Simulation summary

tetragonal Ta8Si3Ge in P422 | DFT (PBEsol) | lowest optical phonon at the zone centre (negative if imaginary): 102.2 cm⁻¹
monoclinic SnGe3Se4 in Pm | r²SCAN+rVV10 | computed band gap: 1.0 eV